First-principles data

[LDA] K2TlCl3 (space group #71): atomic volume = 29 Å³/atom